Computed values

Calculations on In17BiAs18 [R3m] with r2SCAN+D3(BJ) (remark: doubtful) yield a maximum atom-resolved spin moment of 0.023 Bohr magnetons. Calculations on a neutral O interstitial in YRh3Cu2 [P6/mmm] (cell size N_atoms = 36) with HSEsol yield a density of electronic states g(E) within roughly 0.4 eV on either side of the Fermi level of 0.652 states/eV per atom. With r2SCAN+D4, we obtain for a substitutional S impurity at the P site in Ga4PAs3 [P-4m2] (1 of 4 replaced) a ΔE_sub of 0.54 eV. With PET-MAD-S 1.6+D3(BJ) (machine-learned potential), we obtain for an ultrathin sheet of Hf5SSe8Te [Cm] (number of layers: 1) a formation energy from the elements of -1.44 eV atom⁻¹. Calculations on a neutral B interstitial in Sc2ZrGa9 [P4/mmm] (cell size N_atoms = 48) with SG4 yield a density of electronic states g(E) within roughly 0.4 eV on either side of the Fermi level of 0.363 states/eV per atom. With r2SCAN+SOC, we obtain for Li substituting for Cu in Ir7Cu [Fm-3m] (1 in 4) a ΔE_sub of -1.27 eV. Calculations on MgV4S8 [F-43m] with PBEsol+SOC yield a magnetic moment per atom of 0.45 μ_B/atom. Calculations on the neutral As vacancy (site 1 of 4) in InGaAs2 [R3] (supercell size: 32 atoms, reference: pure elements) with DFT (LDA) (remark: doubtful: it includes the strain energy of another functional's geometry) yield an energy of formation of 2.59 eV. Calculations on a Sr5N2S2(010) slab [C2/m] (t_film = 9.7 Å) with PET-OMAD-S (machine-learned potential) yield a specific surface energy of 0.62 J m-2. Calculations on a ScPdSi(11-20) slab [P-6m2] (t_film = 10.6 Å) with r2SCAN-L (remark: doubtful: it includes the strain energy of another functional's geometry) yield a specific surface energy of 1.54 J m-2. Calculations on CaYSc2Se4 [P2/m] with DFT-r2SCAN yield a density of electronic states g(E) within roughly 0.4 eV on either side of the Fermi level of 0.511 states/eV per atom. With DFT-HSE06, we obtain for a neutral As-on-Al antisite (next to 1 N) in Al4NPAs2 [Pmm2] (32-atom cell, from the pure elements) (remark: doubtful: it includes the strain energy of another functional's geometry) an energy of formation of 2.66 eV. Calculations on Au substituting for Pt in Fe6PtNi2 [C2/m] (1 in 4) with DFT-PBEsol yield a unit-cell edge length a of 11.21 Å, a lattice constant b of 3.560 Å, a lattice parameter c of 5.580 Å, an average distance from the dopant site to its 12 nearest neighbors of 2.584 Å and a volumetric strain based on volume per atom of 0.437 %. With MGGAC, we obtain for the neutral Ga vacancy (6-fold site) in In3Ga3S8 [Imm2] (cell size N_atoms = 28) a density of electronic states g(E) within roughly 0.4 eV on either side of the Fermi level of 0.093 states/eV per atom. Calculations on a Zr4NiGa(100) slab [I422] (t_film = 10.0 Å) with DFT (LDA) yield a vacuum work function of 3.38 eV. Calculations on a neutral Zn-on-Cd antisite (site 2 of 3) in MgCd3Zn2O6 [Pm] (supercell size: 24 atoms, reference: pure elements) with DFT-PBEsol yield an energy of formation of -0.94 eV.